Q: What does r²SCAN with independent particles and HSE06's gap, at long wavelengths give for CuInTeS (space group I2_12_12_1, #24)?
A: The long-wavelength birefringence in the independent-particle approximation is 0.079 and the static refractive index in the independent-particle approximation is 2.97.

Measurements on Bi2ZnB2O7 (phase not stated) find a band gap of 3.03 eV.
Q: What does HSE give for bismuth zinc oxyborate (Bi2ZnB2O7) (space group Pba2, #32)?
A: The calculated Eg is 3.73 eV.

Q: What does r²SCAN+U, with HSE06's ε∞ give for Mg2CoV2O8 (space group Cmce)?
A: The static dielectric constant κ is 9.3.

Task: estimate the HSE result for Sr2SF2 (space group P-3m1, #164) (temperature: 300).
Answer: highest principal lattice thermal conductivity at 300 K from the Peierls–Boltzmann equation with the HSE06 hybrid functional 4.92 W/(m K), Tr(κL)/3 of the isotope-pure crystal at 300 K from the phonon Boltzmann equation with HSE06 4.46 W/(m K), four-phonon scattering fraction for heat-carrying phonons at 300 K (BTE, HSE06) 8.3 %, κ-weighted median phonon MFP (HSE06, BTE, 300 K) 19.7 nm, a-axis lattice thermal conductivity at 300 K (BTE, HSE06) 4.21 W/(m K) and BTE-calculated LTC along the b axis at 300 K using HSE06 4.21 W/(m K)

Q: What does Ziman's formula (on r²SCAN's electron-phonon coupling, with PBEsol's spin-orbit correction) give for ε-ditungsten carbide?
A: The temperature coefficient of the phonon-limited resistivity at 300 K (r2SCAN, with any spin-orbit correction) is 0.376 % per K.

Task: estimate the r²SCAN result for Ba3Ge2N2 (space group P21/m).
Answer: heat of formation -0.76 eV per atom

Task: estimate the r²SCAN+rVV10 result for Li3Mg4Ga (space group R-3m).
Answer: magnetization M 0.00 Bohr magnetons per atom

Task: estimate the r²SCAN result for BeSnP2 (space group I-42d, #122) (temperature: 300, carriers: holes, doping: 19).
Answer: hole drift mobility along the second-best axis at T = 300 K from AMSET 284 cm² V⁻¹ s⁻¹, fraction of hole scattering due to polar phonons in the pure crystal at 300 K 91 %, inverse hole lifetime due to polar phonons in the impurity-free crystal at 300 K 13.8 per ps, AMSET-calculated mobility at 300 K for a hole concentration of 10¹⁹ cm⁻³ 138 cm² V⁻¹ s⁻¹, σ (p = 10¹⁹ cm⁻³, 300 K, AMSET) 221 S/cm and AMSET best-axis power factor S²σ at optimal hole doping at 300 K 32.6 μW/(cm K²)

Task: estimate the HSE06+D3 result for ordered ZnSe0.2S0.8 (space group I-4m2, #119).
Answer: heat of formation -0.93 eV per atom

Task: estimate the Boltzmann equation in r²SCAN+U result for Mn3WO6 (space group R-3) (remark: without scattering by spins).
Answer: κL,max/κL,min at 300 K from the r²SCAN+U phonon BTE 1.16, smallest principal value of the lattice thermal conductivity tensor at 300 K from the Boltzmann transport equation with r²SCAN+U 1.85 W/(m K), κl,avg (300 K, phonon BTE, r2SCAN+U) 2.04 W/(m K) and orientationally averaged lattice contribution to the thermal conductivity for a crystallite size of 20 nm at 300 K (DFT+U, r2SCAN functional) 1.42 W/(m K)

Q: What does r²SCAN+rVV10 give for Hf6RePb2 (space group P-62m, #189)?
A: The magnetization M is 0.00 Bohr magnetons per atom.

Q: What does r²SCAN give for the (110) surface of Heusler Co2TiAl (space group Fm-3m)?
A: The specific surface energy is 2.54 J/m^2.